DFT results

TiTaCu4 (space group Immm)
functional: PET-OMat-S (machine-learned potential)
volume: 13.5 Å³ per atom